{"formula": "tetragonal LaCuAs2", "sg": "P4/nmm, No. 129", "xc": "DFT (r2SCAN)", "⟨V_Bader⟩(La) [Å³]": 21.4, "⟨V_Bader⟩(Cu) [Å³]": 13.2, "⟨V_Bader⟩(As) [Å³]": 24.5}